HSE06+D3 run on Na2OH6F6 in P21/c finished: magnetic moment = 0.00 μB/atom